Simulation summary

DFT-LDA predicts that the Sc$_{3}$FeIn$_{3}$Ge$_{2}$ (10-10) surface (#189) (6.1 Å thick film) has a density of states within about 0.2 eV of the Fermi level of 0.650 states/eV per atom, a spin polarisation near the Fermi level of -30.87 % and a largest spin moment on one atom of 2.018 μB. rMS-RPBEl gives Sr$_{2}$Pd$_{4}$P$_{3}$Sb (#115) a density of states within about 0.4 eV of the Fermi level of 0.475 states/eV per atom.